Computed values

## the sublimation 1/2 Mn2(CO)10(s) → MnC5O5(g), molecular crystal, space group C2/c, 2 formula units per primitive cell
PBE0-D4//rev-vdW-DF2 results
remark: the same calculation in rev-vdW-DF2 missed its lab check on differences between like compounds
static sublimation energy (no vibrations): 125.6 kJ/mol
sublimation enthalpy at 298 K: 119.1 kJ/mol

## sublimation In2(dmae)2(Me)4(s) → In2(dmae)2(Me)4(g), molecular crystal, space group Pccn, 4 formula units per primitive cell
r2SCAN-D4//rev-vdW-DF2 results
remark: the same calculation in rev-vdW-DF2 missed its lab check on differences between like compounds
static sublimation energy (no vibrations): 112.2 kJ/mol
sublimation enthalpy at 298 K (estimated as the static energy minus 2RT): 107.3 kJ/mol
D4 dispersion part of the static sublimation energy: 71.9 kJ/mol

## solid Ti(C4H9O)(C6H6NO)2(OiPr) (C4H9O has SMILES CC(C)C[O-], C6H6NO has SMILES [O-]Cc1ccccn1), molecular crystal, space group P21/c, 4 formula units per primitive cell
r2SCAN-D4//rev-vdW-DF2 results
remark: the same calculation in rev-vdW-DF2 missed its lab check on differences between like compounds
static sublimation energy (no vibrations): 161.9 kJ/mol
sublimation enthalpy at 298 K (estimated as the static energy minus 2RT): 157.0 kJ/mol
D4 dispersion part of the static sublimation energy: 87.8 kJ/mol

## solid Er(iPr-guan)3, molecular crystal, space group P-1, 2 formula units per primitive cell
rev-vdW-DF2 results
remark: this method missed its lab check on differences between like compounds; this functional's sublimation energies depend on the pseudopotentials
static sublimation energy (no vibrations): 150.8 kJ/mol
sublimation enthalpy at 298 K (estimated as the static energy minus 2RT): 145.9 kJ/mol
energy to separate the crystal into unrelaxed molecules: 160.5 kJ/mol
energy change of a free molecule on relaxing from its shape in the crystal: -9.6 kJ/mol

## solid B3N3H12 (SMILES [BH2-]1[NH2+][BH2-][NH2+][BH2-][NH2+]1), molecular crystal, space group Pbcm, 4 formula units per primitive cell
PBE0-D4//rev-vdW-DF2 results
remark: the same calculation in rev-vdW-DF2 missed its lab check on differences between like compounds
static sublimation energy (no vibrations): 116.0 kJ/mol
sublimation enthalpy at 298 K: 111.3 kJ/mol
D4 dispersion part of the static sublimation energy: 52.4 kJ/mol

## solid C3H12BN (SMILES [BH3-][N+](C)(C)C), molecular crystal, space group R3m, 1 formula unit per primitive cell
rev-vdW-DF2 results
remark: this method missed its lab check on differences between like compounds; this functional's sublimation energies depend on the pseudopotentials
static sublimation energy (no vibrations): 74.3 kJ/mol
sublimation enthalpy at 298 K: 68.6 kJ/mol
energy to separate the crystal into unrelaxed molecules: 75.3 kJ/mol
energy change of a free molecule on relaxing from its shape in the crystal: -1.0 kJ/mol

## sublimation Zr2(C8H14NO2)2(OiPr)6(s) → Zr2(C8H14NO2)2(OiPr)6(g) (C8H14NO2 has SMILES COCCN=C(C)C=C(C)[O-]), molecular crystal, space group P-1, 1 formula unit per primitive cell
PBE0-D4//rev-vdW-DF2 results
remark: the same calculation in rev-vdW-DF2 missed its lab check on differences between like compounds
static sublimation energy (no vibrations): 154.8 kJ/mol
sublimation enthalpy at 298 K (estimated as the static energy minus 2RT): 149.8 kJ/mol
D4 dispersion part of the static sublimation energy: 197.5 kJ/mol

## solid Rh(C5H7O3)3 (C5H7O3 has SMILES COC(=O)C=C(C)[O-]), molecular crystal, space group P-1, 2 formula units per primitive cell, hypothetical packing copied from the Al analogue
r2SCAN-D4//rev-vdW-DF2 results
remark: the same calculation in rev-vdW-DF2 missed its lab check on differences between like compounds
static sublimation energy (no vibrations): 132.2 kJ/mol
sublimation enthalpy at 298 K (estimated as the static energy minus 2RT): 127.2 kJ/mol
D4 dispersion part of the static sublimation energy: 81.8 kJ/mol

## sublimation 1/2 Ga2(tBu)2(NEtMe)2Cl2(s) → GaC7ClH17N(g), molecular crystal, space group P-421c, 4 formula units per primitive cell, hypothetical packing copied from the Al analogue
r2SCAN+rVV10//rev-vdW-DF2 results
remark: the same calculation in rev-vdW-DF2 missed its lab check on differences between like compounds
static sublimation energy (no vibrations): 171.2 kJ/mol
sublimation enthalpy at 298 K (estimated as the static energy minus 2RT): 166.3 kJ/mol

## solid Al(C4H10NO)(tBu)2 (C4H10NO has SMILES CNCCC[O-]), molecular crystal, space group Pbcn, 8 formula units per primitive cell, hypothetical packing copied from the Ga analogue
PBE0-D4//rev-vdW-DF2 results
remark: the same calculation in rev-vdW-DF2 missed its lab check on differences between like compounds
static sublimation energy (no vibrations): 100.9 kJ/mol
sublimation enthalpy at 298 K (estimated as the static energy minus 2RT): 95.9 kJ/mol
D4 dispersion part of the static sublimation energy: 90.5 kJ/mol

## solid Hf(C6H10NO2)2(OtBu)2 (C6H10NO2 has SMILES CC([O-])=CC(=O)N(C)C), molecular crystal, space group C2/c, 2 formula units per primitive cell, hypothetical packing copied from the Ti analogue
PBE0-D4//rev-vdW-DF2 results
remark: the same calculation in rev-vdW-DF2 missed its lab check on differences between like compounds
static sublimation energy (no vibrations): 133.1 kJ/mol
sublimation enthalpy at 298 K (estimated as the static energy minus 2RT): 128.1 kJ/mol
D4 dispersion part of the static sublimation energy: 141.3 kJ/mol

## solid Ti(C5H5)2(OMe)Cl, molecular crystal, space group Pbca, 8 formula units per primitive cell
r2SCAN+rVV10//rev-vdW-DF2 results
remark: the same calculation in rev-vdW-DF2 missed its lab check on differences between like compounds
static sublimation energy (no vibrations): 120.2 kJ/mol
sublimation enthalpy at 298 K (estimated as the static energy minus 2RT): 115.2 kJ/mol

## solid Rh(C6H4F3)(PMe3)(C2H4) (C6H4F3 has SMILES FC(F)(F)[c-]1cccc1), molecular crystal, space group Pbca, 8 formula units per primitive cell
rev-vdW-DF2 results
remark: this method missed its lab check on differences between like compounds; this functional's sublimation energies depend on the pseudopotentials
static sublimation energy (no vibrations): 106.3 kJ/mol
sublimation enthalpy at 298 K (estimated as the static energy minus 2RT): 101.4 kJ/mol
energy to separate the crystal into unrelaxed molecules: 114.6 kJ/mol
energy change of a free molecule on relaxing from its shape in the crystal: -8.3 kJ/mol

## solid Zr(C9H18NO)3(NMe2) (C9H18NO has SMILES CC(C)(C)N=C([O-])C(C)(C)C), molecular crystal, space group P21/c, 4 formula units per primitive cell, an ordered model of a disordered crystal
PBE0-D4//rev-vdW-DF2 results
remark: the same calculation in rev-vdW-DF2 missed its lab check on differences between like compounds
static sublimation energy (no vibrations): 124.1 kJ/mol
sublimation enthalpy at 298 K (estimated as the static energy minus 2RT): 119.1 kJ/mol
D4 dispersion part of the static sublimation energy: 152.4 kJ/mol

## sublimation Ti2(C4H11N)4(NtBu)2Cl4(s) → Ti2(C4H11N)4(NtBu)2Cl4(g) (C4H11N has SMILES CC(C)(C)N), molecular crystal, space group P21/c, 2 formula units per primitive cell
r2SCAN-D4//rev-vdW-DF2 results
remark: the same calculation in rev-vdW-DF2 missed its lab check on differences between like compounds
static sublimation energy (no vibrations): 186.5 kJ/mol
sublimation enthalpy at 298 K (estimated as the static energy minus 2RT): 181.5 kJ/mol
D4 dispersion part of the static sublimation energy: 116.6 kJ/mol

## the sublimation 1/2 Cu2(C9H19N2O)2(s) → CuC9H19N2O(g) (C9H19N2O has SMILES CCOC(=NC(C)C)[N-]C(C)C), molecular crystal, space group P21/c, 2 formula units per primitive cell
r2SCAN-D4//rev-vdW-DF2 results
remark: the same calculation in rev-vdW-DF2 missed its lab check on differences between like compounds
static sublimation energy (no vibrations): 317.7 kJ/mol
sublimation enthalpy at 298 K: 310.9 kJ/mol